{"compound": "amorphous InGaZnO4 (cooled at 3 K/ps)", "system": "O atom (neighbours Ga at 1.85 Å (which has 4 O), Ga at 1.88 Å (5 O), Zn at 1.94 Å (4 O)), defect-free, quenched sample 1", "method": "r²SCAN", "remark": "not checked against measurements; a learned potential made the glass", "initial-state ΔBE(O 1s) vs. the O mean in the defect-free film [eV]": 0.39}